First-principles data

SnBrF (No. 62) / DFT (r2SCAN) / bulk modulus B: 14 GPa
NaFeS2 (No. 33), temperature: 300 / Boltzmann equation in the hybrid HSE06 (remark: without scattering by spins) / average lattice thermal conductivity at 300 K (HSE06): 1.66 W/m·K / HSE06 Boltzmann-transport lattice thermal conductivity κl along the poorest-conducting direction at 300 K: 1.37 W/m·K / κph anisotropy ratio (max/min, 300 K, HSE06-BTE): 1.49